| Compound | Space group | Theory | Enthalpy of formation [eV atom⁻¹] |
|---|---|---|---|
| ZnBeS2 | P3m1 | r2SCAN | -1.05 |
| CaRh2O4 | P21/m | r2SCAN | -1.61 |
| Ra2LaTaO6 (radium lanthanum tantalum oxide) | #87 | r2SCAN | -3.32 |
| Tl2U2O7 (thallium uranium oxide) | #74 | r2SCAN | -2.67 |